Computed values

## TlIn7Te4Se16 [#82]
r2SCAN+rVV10 results
atomic volume: 28.6 Å³/atom

## TiIr3Al2 [#164], V_Ti^× center, Ti-rich
DFT (r2SCAN) results
ΔE_f: 1.58 eV

## Na2MgSiO4 [#7], V_Si^× center
DFT (r2SCAN) results
change in total supercell magnetisation on introducing a vacancy: 0.00 μ_B

## ReGaGe [P4/nmm], (001) surface
RPBE results
DFT-RPBE adsorption energy E_ads of H: -0.008 eV

## Ba3Sc2O6 [#139]
G₀W₀@r2SCAN results
calculated G₀W₀ quasiparticle band gap: 3.83 eV

## Zr5RuSb3 [P63/mcm], (21-30) surface
DFT (r2SCAN) results
surface energy γ: 1.15 J/m^2

## SnGe7Te8 [R3m], K on Ge's site
the study of a defect (r2SCAN+rVV10, against HSE06's band edges) results
defect formation energy at mid-gap under the most favorable growth conditions: 0.23 eV

## Na2MgGeO4 [#7]
DFT (r2SCAN) results
enthalpy of formation: -2.21 eV per atom

## La2NiIr2 [#64]
DFT (r2SCAN) results
bulk modulus K: 121 GPa

## ZrTe5 [Cmcm]
r2SCAN+rVV10 results
total magnetic moment per atom: 0.00 μB per atom

## HfMnIr2 [P4/mmm]
DFT (r2SCAN) results
modulus of rigidity (G): 101 GPa
elastic modulus: 263 GPa

## Ba2Sn3S8 [#12]
DFT (r2SCAN) results
modulus of rigidity (G): 12 GPa
elastic modulus: 34 GPa

## Pd6Al [#166], (10-14) facet
r2SCAN+rVV10 results
surface energy γ: 1.95 J/m^2

## Hg3BeS4 [#121]
DFT (r2SCAN) results
enthalpy of formation: -0.44 eV per atom

## Sc2SnS [#166]
r2SCAN+rVV10 results
total magnetic moment per atom: 0.00 μB per atom

## Zr6CN2 [#12], (10-1) facet
DFT (r2SCAN) results
work function Φ: 3.48 eV